Calculated properties

[DFT-PBEsol] Hf2Zr2N3 (#160), neutral Hf-site vacancy (3-fold site), 28-site supercell, all Δμ = 0 relative to the elemental phases: E_f = 3.41 eV
[DFT-PBEsol] NbIr (Pmma), Ru substituting for Nb (site 2 of 2), 1 in 12: D(E) averaged from about 0.4 eV below to about 0.4 eV above E_F = 0.784 states/eV per atom
[TM] TaNb3Ir5 (#44) (remark: doubtful: the cells may differ in a second way, such as a distortion that only some of them made, so their differences needn't come from the stated change): D(E) averaged from about 0.4 eV below to about 0.4 eV above E_F = 0.622 states/eV per atom
[DFT-r2SCAN] Zr2MnRh (#123): E_form = -0.45 eV atom⁻¹